First-principles data

* InGaSeS2 (R3m): r²SCAN+rVV10 O2 mass uptake (step 1) 2.4 %